First-principles data

Compound, Symmetry, Case, Method, Formation energy [eV/atom]
rhombohedral PbPTe3, R-3, "isolated sheet, 1L nanosheet", r²SCAN+rVV10, -0.05